Relaxed structures from a DFT study of these cases:
- the reaction Hf(dmae)2* + F* + Hdmae(g) → Hf(dmae)3* + HF(g) (dmae = 2-dimethylaminoethoxide) at a top Hf atom (originally bonded to 6 F) on HfF4(100)
- the reaction Hf(dmae)3* + F* → Hf vacancy + HfF(dmae)3(g) (dmae = 2-dimethylaminoethoxide) at a top Hf atom (originally bonded to 6 F) on HfF4(100)
- the reaction Hf* + 4 F* → Hf vacancy + HfF4(g) at a top Hf atom (originally bonded to 6 F) on HfF4(100)
- the reaction Hf* + 4 F* + 3 Hdmae(g) → Hf vacancy + HfF(dmae)3(g) + 3 HF(g) (dmae = 2-dimethylaminoethoxide) at a top Hf atom (originally bonded to 6 F) on HfF4(100)
- the etch reaction HfF4(s) + 3 Hdmae(g) → HfF(dmae)3(g) + 3 HF(g) (dmae = 2-dimethylaminoethoxide) of bulk HfF4 (C2/c)
- a top Hf atom (originally bonded to 6 F) carrying 2 dmae (the surface has 2 F fewer; dmae = 2-dimethylaminoethoxide) on HfF4(100)
- a top Hf atom (originally bonded to 6 F) carrying 3 dmae (the surface has 3 F fewer; dmae = 2-dimethylaminoethoxide) on HfF4(100)

They can include metastable forms and reference structures, such as a clean host or a free molecule. Learned potentials proposed many of the starting structures, and made any amorphous part.

A slab (C12F125H30Hf32N3O3), relaxed in r2SCAN+rVV10 with the first 54 atoms held:
205
Lattice="12.5099 0 0 -3.1301 12.1119 0 0 0 32.5" pbc="T T F"
F 6.862 3.337 6
F -0.847 4.198 6.009
F -0.958 9.393 6
F 3.844 10.254 6.009
F 12.185 1.041 6.611
F 3.534 3.062 6.595
F 4.365 7.097 6.611
F 8.224 9.118 6.595
F 9.27 5.714 6.898
F 1.45 11.769 6.898
F 7.005 0.626 7.086
F -0.815 6.682 7.086
F 9.272 3.13 7.294
F 1.452 9.186 7.294
Hf 7.364 2.529 7.61
Hf 10.753 4.718 7.566
Hf -0.456 8.585 7.61
Hf 2.933 10.774 7.566
F 1.586 2.205 8.095
F 6.276 8.261 8.095
F 4.196 5.037 8.199
F 8.885 11.093 8.199
F 5.468 2.561 8.308
F 10.158 8.617 8.308
F 11.482 2.902 8.389
F 3.661 8.958 8.389
Hf -0.117 1.059 8.47
Hf 3.429 3.119 8.461
Hf 4.573 7.115 8.47
Hf 8.118 9.175 8.461
F 7.421 4.031 8.985
F -0.319 5.206 9.028
F -0.399 10.087 8.985
F 4.371 11.262 9.028
F 1.973 4.347 9.243
F 6.662 10.404 9.243
F 10.512 0.708 9.254
F 3.602 1.217 9.28
F 8.157 1.512 9.276
F 6.129 6.044 9.302
F 2.691 6.764 9.254
F 8.292 7.274 9.28
F 0.337 7.568 9.277
F -1.691 12.1 9.302
F 9.638 5.04 9.384
F 1.818 11.096 9.384
F 0.243 1.979 10.409
F 4.248 3.604 10.396
Hf 7.881 5.522 10.368
Hf 1.084 5.927 10.354
F 4.932 8.034 10.41
F 8.938 9.661 10.396
Hf 0.06 11.578 10.368
Hf 5.774 11.983 10.354
F 7.149 0.333 11.399
F 8.664 3.894 11.428
F 6.287 4.597 11.422
F 2.763 5.395 11.431
F -0.651 6.371 11.437
F 0.871 9.966 11.438
F -1.526 10.644 11.409
F 7.462 11.455 11.428
F 4.666 0.373 11.518
F 2.283 0.913 11.522
F 9.434 1.507 11.523
F 0.599 4.203 11.451
F 9.347 6.447 11.518
F 6.971 6.97 11.516
F 1.625 7.58 11.494
F 5.288 10.264 11.458
F -0.002 0.391 12.35
Hf 0.912 2.28 12.338
F 2.783 3.074 12.341
Hf 4.381 4.421 12.315
F 4.676 6.44 12.334
Hf 5.604 8.321 12.331
F 7.473 9.13 12.335
Hf 9.081 10.481 12.307
F 5.179 2.569 12.744
F 11.428 2.572 12.732
F 3.607 8.628 12.738
F 9.861 8.629 12.734
F 10.357 4.753 13.021
Hf 5.977 0.706 13.114
F 7.551 2.088 13.138
Hf 9.427 2.882 13.107
Hf 10.648 6.769 13.133
F -0.266 8.121 13.117
Hf 1.601 8.921 13.103
F 2.54 10.805 13.128
F 0.907 3.642 13.942
F 8.078 4.268 13.915
F 5.666 4.769 13.941
F 5.624 9.637 13.948
F 0.247 10.307 13.897
F -2.128 10.833 13.913
F 4.555 11.853 13.858
F 4.038 0.574 13.984
F 9.768 1.007 14.031
F 1.625 1.245 14.025
F 3.181 4.834 14.001
F -0.271 5.797 14.039
F 8.749 6.599 14.038
F 1.903 6.984 13.953
F 6.29 7.239 14.006
F 7.871 10.89 13.993
F 10.093 3.284 15.033
F 6.114 1.341 15.08
Hf 1.46 5.29 15.104
Hf 7.142 5.676 15.087
F -1.741 7.576 15.068
F 2.2 9.18 15.052
Hf 6.14 11.315 15.06
Hf -0.636 11.759 15.057
F 4.417 10.525 16.019
F 6.769 3.778 16.051
F -1.014 9.97 16.119
F 1.112 11.244 16.125
F -2.387 12.093 16.116
F 8.382 0.747 16.201
F 2.176 3.67 16.206
F -0.187 4.459 16.211
F 0.539 6.872 16.205
F 8.816 5.226 16.254
F 5.482 5.95 16.289
F 2.873 6.06 16.343
F 7.467 7.351 16.289
F 6.79 9.752 16.273
F 7.569 12.109 16.302
F 2.902 1.161 16.42
Hf 6.924 1.938 16.988
F 11.308 2.28 17.032
Hf 10.426 4.124 16.969
Hf -0.932 8.095 16.968
F 3.63 8.336 16.982
Hf 2.631 10.114 16.95
F 4.94 2.417 17.217
F 9.608 8.7 17.152
F 6.181 0.019 17.329
F 8.753 2.94 17.339
F 10.842 6.169 17.275
F 0.922 9.002 17.389
Hf 12.095 0.463 17.799
F 1.027 2.021 17.943
Hf 2.966 2.647 17.894
Hf 4.317 6.558 17.946
Hf 7.65 8.651 17.909
F 3.804 4.467 18.009
F 8.214 10.619 18.155
H 7.107 4.565 18.407
H 1.079 4.919 18.379
O 5.696 8.342 18.499
F 8.316 7.017 18.668
F 2.87 10.05 18.832
F -2.132 11.75 18.816
F 7.035 1.841 18.879
F 10.643 4.106 18.854
F -0.989 8.116 18.87
O 5.663 5.807 19.146
F 3.56 1.438 19.234
O 2.865 6.707 19.179
F 11.052 0.989 19.313
H 5.779 3.763 19.272
C 6.431 4.643 19.269
C 1.218 4.923 19.465
H 0.917 6.996 19.697
N 2.024 3.697 19.848
H 0.221 4.817 19.897
C 1.736 6.292 19.88
C 5.347 8.673 19.872
H 5.064 9.727 19.906
H 0.192 2.631 20.023
H 4.469 8.102 20.18
H 6.77 11.01 20.225
N 7.703 9.09 20.3
H 8.066 3.838 20.388
H 3.843 4.711 20.357
C 7.297 4.62 20.515
H 9.798 9.081 20.53
H 8.506 11.026 20.515
C 1.121 2.758 20.568
H 7.827 5.57 20.577
H 1.617 1.795 20.683
H 6.714 7.274 20.671
H 9.033 7.495 20.698
C 7.583 10.501 20.735
C 3.14 3.999 20.78
C 6.513 8.339 20.762
C 8.932 8.551 20.926
H 3.654 3.064 20.993
H 1.943 6.316 20.956
H 5.85 2.541 21.062
H 0.888 3.172 21.555
H 2.754 4.397 21.723
N 6.524 4.415 21.739
H 6.294 8.579 21.811
H 7.404 10.528 21.815
C 6.275 2.998 21.955
H 8.885 8.699 22.011
H 7.205 2.45 22.191
H 5.577 2.865 22.785
H 7.354 6.047 22.752
C 7.205 4.975 22.891
H 8.192 4.51 23.069
H 6.597 4.826 23.786

A slab (C12F125H30Hf32N3O3), relaxed in r2SCAN+rVV10 with the first 54 atoms held:
205
Lattice="12.5099 0 0 -3.1301 12.1119 0 0 0 32.5" pbc="T T F"
F 6.862 3.337 6
F -0.847 4.198 6.009
F -0.958 9.393 6
F 3.844 10.254 6.009
F 12.185 1.041 6.611
F 3.534 3.062 6.595
F 4.365 7.097 6.611
F 8.224 9.118 6.595
F 9.27 5.714 6.898
F 1.45 11.769 6.898
F 7.005 0.626 7.086
F -0.815 6.682 7.086
F 9.272 3.13 7.294
F 1.452 9.186 7.294
Hf 7.364 2.529 7.61
Hf 10.753 4.718 7.566
Hf -0.456 8.585 7.61
Hf 2.933 10.774 7.566
F 1.586 2.205 8.095
F 6.276 8.261 8.095
F 4.196 5.037 8.199
F 8.885 11.093 8.199
F 5.468 2.561 8.308
F 10.158 8.617 8.308
F 11.482 2.902 8.389
F 3.661 8.958 8.389
Hf -0.117 1.059 8.47
Hf 3.429 3.119 8.461
Hf 4.573 7.115 8.47
Hf 8.118 9.175 8.461
F 7.421 4.031 8.985
F -0.319 5.206 9.028
F -0.399 10.087 8.985
F 4.371 11.262 9.028
F 1.973 4.347 9.243
F 6.662 10.404 9.243
F 10.512 0.708 9.254
F 3.602 1.217 9.28
F 8.157 1.512 9.276
F 6.129 6.044 9.302
F 2.691 6.764 9.254
F 8.292 7.274 9.28
F 0.337 7.568 9.277
F -1.691 12.1 9.302
F 9.638 5.04 9.384
F 1.818 11.096 9.384
F 0.243 1.979 10.409
F 4.248 3.604 10.396
Hf 7.881 5.522 10.368
Hf 1.084 5.927 10.354
F 4.932 8.034 10.41
F 8.938 9.661 10.396
Hf 0.06 11.578 10.368
Hf 5.774 11.983 10.354
F 7.152 0.342 11.403
F 8.679 3.895 11.425
F 0.59 4.206 11.446
F 6.293 4.593 11.43
F 2.76 5.389 11.431
F -0.658 6.385 11.421
F 0.879 9.962 11.429
F -1.523 10.641 11.422
F 7.449 11.444 11.434
F 4.675 0.378 11.505
F 2.283 0.909 11.524
F 9.43 1.505 11.528
F 9.351 6.444 11.51
F 6.971 6.969 11.521
F 1.625 7.576 11.499
F 5.28 10.263 11.46
F -0.015 0.383 12.318
Hf 0.906 2.278 12.331
F 2.782 3.067 12.338
Hf 4.382 4.421 12.316
F 4.675 6.437 12.321
Hf 5.601 8.324 12.334
F 7.472 9.124 12.338
Hf 9.074 10.479 12.307
F 5.183 2.575 12.748
F 11.422 2.57 12.732
F 3.611 8.628 12.746
F 9.868 8.633 12.739
F 10.365 4.753 13.05
Hf 5.978 0.709 13.112
Hf 9.423 2.886 13.114
Hf 10.652 6.767 13.118
F -0.267 8.134 13.127
Hf 1.605 8.923 13.103
F 2.555 10.807 13.117
F 7.55 2.099 13.155
F 4.037 0.568 13.943
F 0.904 3.631 13.927
F 8.074 4.302 13.879
F 0.248 10.331 13.856
F -2.164 10.845 13.941
F 4.56 11.873 13.864
F 9.777 1.002 14.027
F 1.563 1.21 14.009
F 3.172 4.83 13.99
F 5.649 4.783 13.968
F -0.221 5.806 13.972
F 8.731 6.621 14.006
F 1.923 7.008 13.964
F 6.253 7.242 14.015
F 5.628 9.65 13.96
F 7.86 10.875 14.001
Hf -0.635 11.754 15.03
F 6.104 1.352 15.092
F 10.048 3.26 15.056
Hf 1.458 5.282 15.092
Hf 7.151 5.693 15.085
F -1.737 7.495 15.064
F 2.185 9.221 15.059
Hf 6.142 11.334 15.071
F 6.86 3.793 16.015
F -0.984 9.914 16.029
F 4.373 10.583 15.997
F -0.231 4.494 16.143
F 1.092 11.293 16.145
F 8.409 0.775 16.225
F 2.923 1.304 16.159
F 2.116 3.651 16.187
F 8.855 5.259 16.233
F 0.556 6.866 16.205
F 7.488 7.4 16.221
F 2.905 6.092 16.286
F -2.257 12.049 16.316
F 7.629 12.108 16.275
F 5.553 5.938 16.414
F 6.697 9.784 16.36
Hf -0.931 8.083 16.937
Hf 6.935 1.991 16.982
F 11.404 2.302 17.009
Hf 10.44 4.133 16.984
F 3.647 8.391 17.024
F 9.598 8.682 17.044
Hf 2.628 10.156 16.956
F 4.965 2.667 17.129
F 10.866 6.176 17.332
F 6.197 0.091 17.363
F 8.778 2.95 17.389
F 0.924 9.028 17.361
Hf 3.025 2.544 17.811
Hf 12.058 0.496 17.858
Hf 7.683 8.621 17.877
Hf 4.204 6.502 17.983
F 1.078 2.037 18.128
F 3.363 4.51 18.068
F 8.308 10.581 18.107
O 5.767 8.056 18.549
F 3.7 0.914 18.564
F 8.401 6.993 18.601
F 10.763 4.078 18.847
F -1.054 8.266 18.826
F 2.86 10.116 18.847
F 6.861 2.118 18.873
F 10.71 0.915 19.136
O 2.818 6.975 19.208
F -2.365 11.893 19.179
O 5.223 5.476 19.33
H 1.27 8.287 19.366
C 1.72 7.477 19.929
H 5.112 2.801 20.003
H 2.168 4.93 19.957
H 0.962 6.694 20.049
C 5.5 8.312 19.955
H 5.087 9.32 20.046
N 3.005 2.998 20.14
H 6.59 10.823 20.141
H 1 3.62 20.242
N 7.785 9.051 20.232
H 4.743 7.623 20.321
H 9.858 9.395 20.362
H 1.762 1.328 20.536
C 1.988 4.008 20.497
C 4.848 4.888 20.537
H 9.38 7.695 20.525
H 0.188 9.648 20.454
H 8.298 11.076 20.479
C 4.401 3.418 20.558
H 7.121 7.095 20.589
C 6.763 8.113 20.742
C 7.452 10.426 20.672
H 3.484 1.038 20.778
C 9.118 8.716 20.784
C 2.687 1.765 20.906
H 4.083 5.502 21.039
H 5.726 4.882 21.199
H 2.934 8.741 21.177
C 2.139 7.983 21.301
C 0.548 9.788 21.472
H 1.346 10.551 21.457
H 4.491 3.128 21.612
H 2.012 4.211 21.574
H 7.24 10.419 21.747
H 6.591 8.283 21.813
H 2.556 7.151 21.878
H 9.101 8.835 21.873
H 2.581 2.021 21.965
N 1.009 8.526 22.041
H -0.282 10.167 22.071
C 1.368 8.715 23.434
H 2.199 9.435 23.563
H 1.67 7.763 23.874
H 0.508 9.093 23.988

A slab (C12F125H30Hf32N3O3), relaxed in r2SCAN+rVV10 with the first 54 atoms held:
205
Lattice="12.5099 0 0 -3.1301 12.1119 0 0 0 32.5" pbc="T T F"
F 6.862 3.337 6
F -0.847 4.198 6.009
F -0.958 9.393 6
F 3.844 10.254 6.009
F 12.185 1.041 6.611
F 3.534 3.062 6.595
F 4.365 7.097 6.611
F 8.224 9.118 6.595
F 9.27 5.714 6.898
F 1.45 11.769 6.898
F 7.005 0.626 7.086
F -0.815 6.682 7.086
F 9.272 3.13 7.294
F 1.452 9.186 7.294
Hf 7.364 2.529 7.61
Hf 10.753 4.718 7.566
Hf -0.456 8.585 7.61
Hf 2.933 10.774 7.566
F 1.586 2.205 8.095
F 6.276 8.261 8.095
F 4.196 5.037 8.199
F 8.885 11.093 8.199
F 5.468 2.561 8.308
F 10.158 8.617 8.308
F 11.482 2.902 8.389
F 3.661 8.958 8.389
Hf -0.117 1.059 8.47
Hf 3.429 3.119 8.461
Hf 4.573 7.115 8.47
Hf 8.118 9.175 8.461
F 7.421 4.031 8.985
F -0.319 5.206 9.028
F -0.399 10.087 8.985
F 4.371 11.262 9.028
F 1.973 4.347 9.243
F 6.662 10.404 9.243
F 10.512 0.708 9.254
F 3.602 1.217 9.28
F 8.157 1.512 9.276
F 6.129 6.044 9.302
F 2.691 6.764 9.254
F 8.292 7.274 9.28
F 0.337 7.568 9.277
F -1.691 12.1 9.302
F 9.638 5.04 9.384
F 1.818 11.096 9.384
F 0.243 1.979 10.409
F 4.248 3.604 10.396
Hf 7.881 5.522 10.368
Hf 1.084 5.927 10.354
F 4.932 8.034 10.41
F 8.938 9.661 10.396
Hf 0.06 11.578 10.368
Hf 5.774 11.983 10.354
F 7.152 0.322 11.401
F 8.66 3.899 11.441
F 6.284 4.6 11.417
F 2.763 5.397 11.433
F -0.649 6.367 11.444
F 0.864 9.964 11.442
F -1.528 10.648 11.407
F 7.463 11.456 11.427
F 4.668 0.375 11.511
F 2.285 0.919 11.517
F 9.438 1.509 11.52
F 0.6 4.202 11.452
F 9.35 6.447 11.516
F 6.972 6.974 11.513
F 1.624 7.579 11.497
F 5.29 10.263 11.459
Hf 0.913 2.282 12.337
F 2.782 3.08 12.345
Hf 4.379 4.422 12.317
F 4.677 6.44 12.338
Hf 5.604 8.323 12.329
F 7.473 9.133 12.341
Hf 9.081 10.483 12.307
F 0 0.393 12.35
F 5.177 2.567 12.733
F 11.43 2.572 12.732
F 3.607 8.625 12.739
F 9.863 8.629 12.73
F 10.351 4.752 13.029
Hf 5.977 0.704 13.106
F 7.555 2.077 13.117
Hf 9.431 2.877 13.113
Hf 10.646 6.77 13.138
F -0.265 8.115 13.124
Hf 1.601 8.918 13.109
F 2.536 10.803 13.113
F 5.681 4.76 13.924
F 5.619 9.639 13.948
F 0.249 10.298 13.908
F -2.125 10.835 13.907
F 4.531 11.841 13.892
F 4.043 0.568 13.98
F 9.753 1 14.032
F 1.641 1.253 14.012
F 0.906 3.645 13.95
F 8.086 4.233 13.955
F 3.184 4.832 14.021
F 8.739 6.589 14.026
F 1.901 6.979 13.963
F 6.296 7.247 14
F 7.872 10.903 13.994
F -0.283 5.794 14.057
F 10.139 3.264 15.038
F 6.114 1.381 15.058
Hf 1.45 5.288 15.12
Hf 7.136 5.678 15.082
F -1.76 7.592 15.069
F 2.226 9.186 15.052
Hf 6.141 11.306 15.07
Hf -0.639 11.763 15.054
F 0.721 0.038 16.068
F 6.743 3.823 16.09
F -1.034 9.994 16.123
F 4.446 10.477 16.072
F 1.11 11.247 16.113
F 8.362 0.717 16.199
F 2.158 3.663 16.242
F -0.184 4.465 16.238
F 8.823 5.229 16.235
F 5.444 5.984 16.216
F 0.532 6.895 16.194
F 6.848 9.747 16.243
F 10.691 0.03 16.319
F 7.464 7.336 16.305
F 2.912 1.156 16.424
F 2.846 6.052 16.383
Hf 6.921 1.947 16.962
Hf 10.414 4.137 16.966
Hf -0.936 8.11 16.976
Hf 2.618 10.13 16.959
F 3.549 8.32 17.067
F 11.335 2.312 17.166
F 4.937 2.428 17.167
F 9.601 8.743 17.166
F 6.168 0.035 17.297
F 8.75 2.908 17.252
F 10.843 6.18 17.259
F 0.903 9.031 17.385
Hf 12.114 0.414 17.805
Hf 2.995 2.64 17.901
Hf 4.329 6.55 17.933
Hf 7.654 8.641 17.916
F 1.096 1.909 18.016
F 3.828 4.461 18.015
F 8.104 10.641 18.201
H 7.267 4.598 18.491
O 5.691 8.36 18.465
F 8.335 7.014 18.669
F -2.092 11.557 18.652
H 1.03 5.208 18.777
F 2.833 10.114 18.844
F 7.039 1.848 18.853
F 10.356 4.191 18.859
F -0.993 8.106 18.872
H 0.105 3.691 19.004
H 5.835 3.777 19.147
O 5.735 5.822 19.056
F 3.698 1.506 19.254
C 6.48 4.655 19.254
O 2.967 6.639 19.3
F 11.291 0.981 19.437
C 0.779 4.402 19.467
C 5.33 8.777 19.811
H 5.147 9.853 19.8
N 2.003 3.676 19.876
H 4.389 8.306 20.099
H 0.938 1.882 20.298
H 0.26 4.825 20.331
N 7.693 9.05 20.335
H 6.866 11.019 20.325
H 3.972 4.321 20.401
H 7.925 3.8 20.575
C 7.169 4.604 20.603
C 2.745 6.077 20.56
H 9.774 8.891 20.624
H 8.608 10.935 20.563
C 2.943 4.569 20.655
H 7.711 5.54 20.741
H 6.577 7.302 20.676
H 8.903 7.361 20.738
C 1.589 2.589 20.804
C 6.438 8.379 20.752
C 7.664 10.455 20.8
H 5.486 2.618 20.923
H 1.745 6.363 20.901
C 8.863 8.415 20.986
H 2.473 2.069 21.165
H 3.464 6.491 21.283
H 1.043 3.025 21.646
H 2.82 4.332 21.716
N 6.235 4.425 21.713
H 6.192 8.642 21.79
C 5.87 3.023 21.86
H 7.516 10.469 21.885
H 8.794 8.546 22.072
H 6.734 2.402 22.155
H 5.095 2.921 22.623
H 7.032 5.982 22.862
C 6.8 4.919 22.955
H 7.727 4.388 23.241
H 6.078 4.794 23.765

A slab (C12F125H30Hf32N3O3), relaxed in r2SCAN+rVV10 with the first 54 atoms held:
205
Lattice="12.5099 0 0 -3.1301 12.1119 0 0 0 32.5" pbc="T T F"
F 6.862 3.337 6
F -0.847 4.198 6.009
F -0.958 9.393 6
F 3.844 10.254 6.009
F 12.185 1.041 6.611
F 3.534 3.062 6.595
F 4.365 7.097 6.611
F 8.224 9.118 6.595
F 9.27 5.714 6.898
F 1.45 11.769 6.898
F 7.005 0.626 7.086
F -0.815 6.682 7.086
F 9.272 3.13 7.294
F 1.452 9.186 7.294
Hf 7.364 2.529 7.61
Hf 10.753 4.718 7.566
Hf -0.456 8.585 7.61
Hf 2.933 10.774 7.566
F 1.586 2.205 8.095
F 6.276 8.261 8.095
F 4.196 5.037 8.199
F 8.885 11.093 8.199
F 5.468 2.561 8.308
F 10.158 8.617 8.308
F 11.482 2.902 8.389
F 3.661 8.958 8.389
Hf -0.117 1.059 8.47
Hf 3.429 3.119 8.461
Hf 4.573 7.115 8.47
Hf 8.118 9.175 8.461
F 7.421 4.031 8.985
F -0.319 5.206 9.028
F -0.399 10.087 8.985
F 4.371 11.262 9.028
F 1.973 4.347 9.243
F 6.662 10.404 9.243
F 10.512 0.708 9.254
F 3.602 1.217 9.28
F 8.157 1.512 9.276
F 6.129 6.044 9.302
F 2.691 6.764 9.254
F 8.292 7.274 9.28
F 0.337 7.568 9.277
F -1.691 12.1 9.302
F 9.638 5.04 9.384
F 1.818 11.096 9.384
F 0.243 1.979 10.409
F 4.248 3.604 10.396
Hf 7.881 5.522 10.368
Hf 1.084 5.927 10.354
F 4.932 8.034 10.41
F 8.938 9.661 10.396
Hf 0.06 11.578 10.368
Hf 5.774 11.983 10.354
F 7.149 0.31 11.405
F 0.598 4.199 11.446
F 6.285 4.601 11.425
F 2.762 5.394 11.431
F 0.865 9.955 11.422
F -1.527 10.648 11.416
F 7.466 11.457 11.425
F 4.663 0.376 11.52
F 2.283 0.918 11.516
F 9.439 1.509 11.52
F 8.654 3.907 11.452
F -0.638 6.367 11.458
F 9.361 6.451 11.503
F 6.976 6.976 11.51
F 1.629 7.579 11.49
F 5.296 10.262 11.459
Hf 0.912 2.282 12.334
F 2.781 3.08 12.343
Hf 4.384 4.425 12.318
F 4.678 6.44 12.328
Hf 5.605 8.321 12.333
F 7.475 9.13 12.345
Hf 9.074 10.478 12.304
F 0.004 0.387 12.357
F 5.172 2.573 12.739
F 11.428 2.565 12.727
F 3.607 8.623 12.738
F 9.869 8.627 12.733
F 10.351 4.747 13.019
Hf 5.974 0.714 13.114
F 7.551 2.08 13.084
Hf 9.429 2.881 13.12
Hf 10.642 6.764 13.146
F -0.258 8.102 13.148
Hf 1.6 8.918 13.089
F 2.534 10.806 13.106
F 0.221 10.312 13.848
F 0.901 3.649 13.937
F 5.613 9.657 13.945
F -2.158 10.82 13.927
F 4.511 11.867 13.92
F 4.057 0.565 14.006
F 9.746 1.004 14.035
F 1.65 1.242 14.014
F 8.08 4.195 14.013
F 3.192 4.84 14.002
F 5.679 4.773 13.955
F 8.734 6.556 13.987
F 1.907 6.965 13.951
F 6.285 7.245 13.993
F 7.86 10.901 13.992
F -0.296 5.782 14.088
F 10.175 3.269 15.032
F 2.184 9.187 15.023
Hf -0.655 11.728 15.032
F 6.118 1.474 15.06
Hf 1.467 5.285 15.111
Hf 7.143 5.693 15.116
F -1.774 7.575 15.088
Hf 6.141 11.318 15.075
F 0.751 0.054 16.102
F 2.247 3.602 16.115
F -1.054 9.957 16.114
F 4.436 10.532 16.057
F 1.085 11.203 16.084
F 8.379 0.754 16.213
F 6.736 3.876 16.179
F 8.861 5.232 16.233
F 0.575 6.897 16.188
F 7.588 7.427 16.159
F 10.705 0.002 16.316
F -0.108 4.448 16.277
F 5.516 6.087 16.311
F 6.791 9.755 16.274
F 2.958 1.098 16.427
F 2.893 5.983 16.396
F 3.573 8.343 16.933
Hf 2.628 10.131 16.93
Hf 6.941 1.976 16.974
Hf 10.462 4.125 16.975
Hf -0.902 8.084 16.989
F 11.347 2.271 17.09
F 6.111 0.084 17.235
F 4.93 2.533 17.268
F 8.768 2.942 17.302
F 10.882 6.163 17.266
F 9.645 8.662 17.304
F 0.924 9.036 17.394
Hf 12.097 0.43 17.834
Hf 2.964 2.591 17.804
Hf 7.637 8.596 17.877
Hf 4.233 6.6 18.01
F 1.048 2.048 18.109
F 8.172 10.594 18.167
F 3.226 4.448 18.378
F 8.124 6.853 18.532
O 5.67 8.283 18.451
F -2.056 11.665 18.684
F 2.898 10.155 18.799
F 7.026 1.83 18.855
F 10.581 4.125 18.856
F -0.889 8.065 18.891
H 7.061 4.357 19.01
O 5.463 5.621 19.089
O 2.831 6.984 19.228
F 11.111 0.907 19.385
F 3.407 1.828 19.478
H 5.528 3.627 19.517
C 6.15 4.524 19.599
H 5.384 9.951 19.667
C 5.396 8.861 19.771
H 0.973 7.069 20.066
H 4.4 8.573 20.117
H 1.849 5.554 20.318
C 1.959 6.645 20.276
N 7.79 8.903 20.279
H 7.168 10.939 20.409
H 9.842 8.497 20.546
H 1.109 9.141 20.463
H 8.911 10.681 20.489
H 8.804 7.068 20.574
H 6.482 7.293 20.688
C 6.464 8.382 20.717
C 7.945 10.285 20.791
C 8.884 8.104 20.883
H 3.958 4.049 20.985
C 6.586 4.698 21.043
H 7.371 5.457 21.099
H 7.047 3.741 21.356
C 1.501 9.325 21.462
H 1.738 10.387 21.531
C 2.488 7.115 21.616
N 2.707 8.549 21.692
H 6.256 8.704 21.745
H 3.45 6.624 21.8
N 5.508 5.097 21.936
H 7.891 10.265 21.884
C 4.438 4.113 21.962
H 8.828 8.178 21.974
H 4.795 3.104 22.234
H 0.711 9.093 22.2
H 1.774 6.768 22.394
H 3.684 4.417 22.69
C 3.305 8.892 22.967
H 3.555 9.955 22.987
H 4.22 8.313 23.112
H 6.804 6.097 23.234
C 6.023 5.333 23.271
H 6.457 4.426 23.729
H 2.634 8.682 23.821
H 5.22 5.69 23.919

A molecule (C12FH30HfN3O3), relaxed in r2SCAN+rVV10:
50
C12FH30HfN3O3
Hf -0.101 -0.153 -0.315
F 0.441 0.68 1.396
O 1.265 -0.558 -1.724
C 1.914 0.315 -2.592
C 1.364 1.727 -2.412
N 1.149 1.971 -0.978
C 2.423 2.07 -0.263
C 0.378 3.195 -0.769
H 1.771 0.011 -3.638
H 3.001 0.297 -2.408
H 0.387 1.798 -2.89
H 2.036 2.483 -2.85
H 2.99 1.149 -0.385
H 2.224 2.213 0.797
H 3.025 2.909 -0.643
H 0.918 4.079 -1.137
H -0.573 3.107 -1.294
H 0.192 3.318 0.299
O -0.992 -1.948 -0.324
C -0.432 -3.206 -0.123
C 1.083 -3.08 0.018
N 1.386 -1.889 0.824
C 0.986 -2.081 2.22
C 2.811 -1.572 0.765
H -0.866 -3.677 0.774
H -0.654 -3.877 -0.964
H 1.525 -3.987 0.46
H 1.524 -2.912 -0.965
H -0.083 -2.279 2.276
H 1.195 -1.17 2.777
H 1.526 -2.924 2.673
H 2.995 -0.657 1.331
H 3.096 -1.418 -0.274
H 3.421 -2.379 1.195
O -1.41 0.773 -1.517
C -2.789 0.902 -1.378
C -3.261 0.113 -0.159
N -2.288 0.293 0.927
C -2.323 1.663 1.444
C -2.546 -0.645 2.017
H -3.313 0.526 -2.267
H -3.065 1.965 -1.281
H -3.268 -0.951 -0.399
H -4.272 0.417 0.154
H -3.314 1.905 1.854
H -2.092 2.367 0.646
H -1.569 1.768 2.222
H -3.531 -0.47 2.474
H -2.504 -1.661 1.626
H -1.779 -0.519 2.783

A molecule (C12FH30HfN3O3), relaxed in r2SCAN+rVV10:
50
C12FH30HfN3O3
Hf -0.543 -0.201 -0.257
F -1.046 -1.254 -1.832
O -1.475 -1.459 1.013
C -1.29 -2.828 1.166
C -0.259 -3.331 0.157
N 0.812 -2.33 0.037
C 1.629 -2.286 1.253
C 1.668 -2.625 -1.11
H -0.962 -3.057 2.194
H -2.229 -3.377 1.012
H 0.144 -4.314 0.445
H -0.723 -3.413 -0.826
H 0.997 -2.077 2.114
H 2.36 -1.486 1.156
H 2.143 -3.244 1.416
H 2.44 -1.858 -1.18
H 1.066 -2.618 -2.018
H 2.155 -3.605 -1.006
O -1.931 1.223 -0.337
C -2.599 1.878 0.695
C -2.161 1.304 2.039
N -0.711 1.057 2.007
C 0.035 2.316 1.976
C -0.302 0.287 3.18
H -2.392 2.959 0.649
H -3.686 1.763 0.597
H -2.434 1.972 2.871
H -2.637 0.335 2.191
H -0.22 2.88 1.081
H 1.1 2.095 1.954
H -0.191 2.932 2.859
H 0.77 0.091 3.122
H -0.843 -0.658 3.187
H -0.507 0.834 4.111
O 1.352 0.468 -0.017
C 1.999 1.488 -0.712
C 1.03 2.162 -1.68
N 0.195 1.136 -2.311
C 0.987 0.298 -3.215
C -0.907 1.737 -3.064
H 2.398 2.251 -0.027
H 2.866 1.086 -1.259
H 0.354 2.82 -1.128
H 1.564 2.772 -2.427
H 1.79 -0.191 -2.668
H 0.341 -0.468 -3.637
H 1.424 0.9 -4.025
H -1.494 2.366 -2.4
H -0.53 2.329 -3.91
H -1.549 0.94 -3.439
